DFT results

Task: estimate the GGA-PBE result for a neutral vacant Cd site (site 2 of 2) in Cd2ZnS3 (Cmc21) (24-atom cell) (remark: doubtful: the moment doesn't fit the electron count, so bands are partly filled on this k-mesh).
Answer: net μ_spin per cell 1.444 μ_B and largest atomic spin magnetic moment 0.194 μ_B